Simulation summary

## Mg$_3$NP in Pm$\bar{3}$m
r2SCAN + spin-orbit coupling results
split-off energy Δ$_{so}$: 0.045 eV
VB spin splitting: 0.00 meV
valence-band spin-splitting strength α$_v$: 0.00 eV Å
energy separation of the spin-split conduction bands: 0.00 meV
conduction-band spin-splitting coefficient α: 0.00 eV Å

## Ba$_2$AlPaS$_6$ (barium aluminum protactinium sulfide) in Fm$\bar{3}$m
r2SCAN + spin-orbit coupling results
split-off energy Δ$_{so}$: 0.046 eV
VB spin splitting: 0.00 meV
valence-band spin-splitting strength α$_v$: 0.00 eV Å
energy separation of the spin-split conduction bands: 0.00 meV
conduction-band spin-splitting coefficient α: 0.00 eV Å

## BaHSbZn in P3m1
r2SCAN + spin-orbit coupling results
split-off energy Δ$_{so}$: 0.50 eV
VB spin splitting: 0.00 meV
energy separation of the spin-split conduction bands: 7 meV
conduction-band spin-splitting coefficient α: 0.42 eV Å

## Rb2TlRhF6 in Fm-3m
r2SCAN + spin-orbit coupling results
split-off energy Δ$_{so}$: 0.24 eV
VB spin splitting: 0.00 meV
valence-band spin-splitting strength α$_v$: 0.00 eV Å
energy separation of the spin-split conduction bands: 0.00 meV
conduction-band spin-splitting coefficient α: 0.00 eV Å

## Ru2ZrSi in Fm-3m
r2SCAN + spin-orbit coupling results
split-off energy Δ$_{so}$: 0.11 eV
VB spin splitting: 0.00 meV
valence-band spin-splitting strength α$_v$: 0.00 eV Å
energy separation of the spin-split conduction bands: 0.00 meV
conduction-band spin-splitting coefficient α: 0.00 eV Å

## Ga$_2$S$_2$Se$_2$Zn in P1
r2SCAN + spin-orbit coupling results
split-off energy Δ$_{so}$: 0.24 eV
VB spin splitting: 0.00 meV
valence-band spin-splitting strength α$_v$: 0.15 eV Å
energy separation of the spin-split conduction bands: 0.00 meV
conduction-band spin-splitting coefficient α: 0.13 eV Å

## Ti$_2$NiRuSb$_2$ (titanium nickel ruthenium antimonide) in I$\bar{4}$2d
r2SCAN + spin-orbit coupling results
split-off energy Δ$_{so}$: 0.099 eV
VB spin splitting: 0.00 meV
valence-band spin-splitting strength α$_v$: 0.07 eV Å
energy separation of the spin-split conduction bands: 0.00 meV

## CsSrIrCl6 in P312
r2SCAN + spin-orbit coupling results
split-off energy Δ$_{so}$: 0.60 eV
VB spin splitting: 14 meV
energy separation of the spin-split conduction bands: 4 meV

## ordered Ba$_{0.5}$Ca$_{0.5}$Te in R$\bar{3}$m
r2SCAN + spin-orbit coupling results
split-off energy Δ$_{so}$: 0.85 eV
VB spin splitting: 0.00 meV
valence-band spin-splitting strength α$_v$: 0.00 eV Å
energy separation of the spin-split conduction bands: 0.00 meV
conduction-band spin-splitting coefficient α: 0.00 eV Å

## NaYZnSe$_3$ (sodium yttrium zinc selenide) in P2$_1$/m
r2SCAN + spin-orbit coupling results
split-off energy Δ$_{so}$: 0.39 eV
VB spin splitting: 0.00 meV
valence-band spin-splitting strength α$_v$: 0.00 eV Å
energy separation of the spin-split conduction bands: 0.00 meV
conduction-band spin-splitting coefficient α: 0.00 eV Å

## BrCl$_3$PdRb$_2$ in Amm2
r2SCAN + spin-orbit coupling results
split-off energy Δ$_{so}$: 0.23 eV
VB spin splitting: 0.00 meV
energy separation of the spin-split conduction bands: 0.00 meV

## Tl4SrU3O12 in Im-3m
r2SCAN + spin-orbit coupling results
split-off energy Δ$_{so}$: 0.099 eV
VB spin splitting: 0.00 meV
valence-band spin-splitting strength α$_v$: 0.00 eV Å
energy separation of the spin-split conduction bands: 0.00 meV
conduction-band spin-splitting coefficient α: 0.00 eV Å

## Ba$_3$S$_2$Se in C2/c
r2SCAN + spin-orbit coupling results
split-off energy Δ$_{so}$: 0.26 eV
VB spin splitting: 0.00 meV
valence-band spin-splitting strength α$_v$: 0.00 eV Å
energy separation of the spin-split conduction bands: 0.00 meV
conduction-band spin-splitting coefficient α: 0.00 eV Å

## La$_3$MgAlSe$_7$ (lanthanum magnesium aluminum selenide) in P6$_3$
r2SCAN + spin-orbit coupling results
split-off energy Δ$_{so}$: 0.42 eV
VB spin splitting: 0.00 meV
valence-band spin-splitting strength α$_v$: 0.11 eV Å
energy separation of the spin-split conduction bands: 0.00 meV

## Li$_3$Tl$_3$PtO$_8$ (lithium thallium platinum oxide) in R$\bar{3}$m
r2SCAN + spin-orbit coupling results
split-off energy Δ$_{so}$: 0.25 eV
VB spin splitting: 0.00 meV
valence-band spin-splitting strength α$_v$: 0.00 eV Å
energy separation of the spin-split conduction bands: 0.00 meV
conduction-band spin-splitting coefficient α: 0.00 eV Å

## CuIn$_3$Se$_5$ (copper indium selenide) in P1
r2SCAN + spin-orbit coupling results
split-off energy Δ$_{so}$: 0.15 eV
VB spin splitting: 0.00 meV
valence-band spin-splitting strength α$_v$: 0.31 eV Å
energy separation of the spin-split conduction bands: 0.00 meV
conduction-band spin-splitting coefficient α: 0.16 eV Å

## Ba$_2$GaO$_6$Sb in Fm$\bar{3}$m
r2SCAN + spin-orbit coupling results
split-off energy Δ$_{so}$: 0.018 eV
VB spin splitting: 0.00 meV
valence-band spin-splitting strength α$_v$: 0.00 eV Å
energy separation of the spin-split conduction bands: 0.00 meV
conduction-band spin-splitting coefficient α: 0.00 eV Å

## AsBSi$_2$ in I$\bar{4}$2d
r2SCAN + spin-orbit coupling results
split-off energy Δ$_{so}$: 0.14 eV
VB spin splitting: 0.00 meV
energy separation of the spin-split conduction bands: 0.00 meV

## As$_3$Ge$_2$PZn$_2$ in C2
r2SCAN + spin-orbit coupling results
split-off energy Δ$_{so}$: 0.25 eV
VB spin splitting: 3 meV
valence-band spin-splitting strength α$_v$: 0.32 eV Å
energy separation of the spin-split conduction bands: 1 meV
conduction-band spin-splitting coefficient α: 0.24 eV Å

## AsLi$_2$NaSe$_4$ in I$\bar{4}$2m
r2SCAN + spin-orbit coupling results
split-off energy Δ$_{so}$: 0.21 eV
VB spin splitting: 21 meV
valence-band spin-splitting strength α$_v$: 0.26 eV Å
energy separation of the spin-split conduction bands: 0.00 meV

## NaAcTe2 in R-3m
r2SCAN + spin-orbit coupling results
split-off energy Δ$_{so}$: 0.88 eV
VB spin splitting: 0.00 meV
valence-band spin-splitting strength α$_v$: 0.00 eV Å
energy separation of the spin-split conduction bands: 0.00 meV
conduction-band spin-splitting coefficient α: 0.00 eV Å

## YCuSe$_2$ (yttrium copper selenide) in P3m1
r2SCAN + spin-orbit coupling results
split-off energy Δ$_{so}$: 0.19 eV
VB spin splitting: 0.00 meV
valence-band spin-splitting strength α$_v$: 0.08 eV Å
energy separation of the spin-split conduction bands: 0.00 meV

## Rb$_2$KRhF$_6$ (rubidium potassium rhodium fluoride) in I4/m
r2SCAN + spin-orbit coupling results
split-off energy Δ$_{so}$: 0.24 eV
VB spin splitting: 0.00 meV
valence-band spin-splitting strength α$_v$: 0.00 eV Å
energy separation of the spin-split conduction bands: 0.00 meV
conduction-band spin-splitting coefficient α: 0.00 eV Å

## MgGa2SiAs4 in I-42m
r2SCAN + spin-orbit coupling results
split-off energy Δ$_{so}$: 0.30 eV
VB spin splitting: 1 meV
valence-band spin-splitting strength α$_v$: 0.12 eV Å
energy separation of the spin-split conduction bands: 0.00 meV